First-principles data

α-cristobalite SiO2(101) slab terminated with OCH3 at 4.9 groups/nm², reaction OMe* + SiMe3(NMe2) → NMe2* + SiMe3(OMe) (SiMe3(NMe2) = (dimethylamino)trimethylsilane), A = 1.63 nm² per cell by rev-vdW-DF2//r2SCAN+rVV10 (remark: r2SCAN+rVV10 missed its lab check on barriers) => transition-state level, with the zero of energy at the separated reactants 1.47 eV
low-density a-InGaZnO4 (ρ = 5.24 g/cm³), Ga atom (neighbours O at 1.83, 1.85 and 1.93 Å; H at 1.57 Å; nearest metal Ga at 2.99 Å; 1.57 Å from the defect) at an O vacancy holding two H (charge 0; as two H on metals; the missing O was bonded to 2 Ga and 1 Zn; nearest metals Zn at 1.7 Å, Ga at 2.0 Å, Ga at 2.7 Å, Zn at 2.8 Å and Zn at 3.5 Å) by HSE06 ΔSCF on r2SCAN geometries (remark: not checked against measurements; a learned potential made the glass; includes a lasting rearrangement of the glass) => Ga 2p BE shift vs. mean Ga BE of the defect-free film 0.24 eV